Simulation summary

r²SCAN+rVV10 gives orthorhombic BaFeON [I2₁2₁2₁, #24] a max. atomic moment of 3.24 Bohr magnetons, a Js of 0.00 T and a FM stabilisation energy against the most favourable competing order of -577.8 meV per magnetic atom.